With DFT (r2SCAN), we obtain for BeHgMg₂S₄ [R3m] a density of 3.766 g/cc, a mean nearest-neighbor separation of 2.331 Å, a unit-cell edge length a of 3.885 Å, a lattice parameter c of 39.11 Å and a mean distance between the magnesium site and the 4 closest atoms of 2.422 Å.